At the PET-MAD-S 1.6 (machine-learned potential) level, Zn<sub>3</sub>STe<sub>2</sub> (Cc) shows a Debye temperature from elastic constants of 255.1 K.
According to GGA-PBEsol, CsThS2F (P21/m) has a Debye temperature from elastic constants of 156.1 K.
According to GGA-PBEsol, SrMgZn2 (R-3m) has a Debye temperature from elastic constants of 233.8 K.
At the PET-OMAD-S (machine-learned potential) level, NaSrPb<sub>3</sub>B<sub>3</sub>N<sub>6</sub> (R-3m) shows a Debye temperature from elastic constants of 395.9 K.
According to PET-OMAD-S (machine-learned potential), PbHgSn<sub>2</sub>Se<sub>4</sub> (Cccm) has a Debye temperature from elastic constants of 166.9 K.
According to GGA-PBEsol, GaAl<sub>4</sub>N<sub>5</sub> (I-4) has a Debye temperature from elastic constants of 825.1 K.
According to GGA-PBEsol, BaSr<sub>2</sub>Cu (R-3m) has a Debye temperature from elastic constants of 110.8 K.
At the GGA-PBEsol level, BiSb<sub>3</sub>Se<sub>6</sub> (P2<sub>1</sub>/m) shows a Debye temperature from elastic constants of 156.4 K.